Simulation summary

We ran DFT (r2SCAN) on BaRhIn in C2/m and found that its mean Bader basin volume (Ba) is 28.9 Å³, its mean Bader basin volume (Rh) is 25.6 Å³ and its mean Bader basin volume (In) is 30.9 Å³.
We ran r²SCAN+U on MnCO3 in Pnma and found that its shear modulus is 40.8 GPa, its Young's modulus is 108 GPa, its Poisson ratio is 0.33, its density is 3.59 g/cm³, its hydrostatic bulk modulus is 102 GPa and its universal anisotropy index is 0.56. In the lab, MnCO3 (rhodochrosite, R-3c) shows a bulk modulus of 114 GPa (300 K). In the lab, MnCO3 (rhombohedral, R-3c) shows a density of 3.7 g/cm³ (single crystal).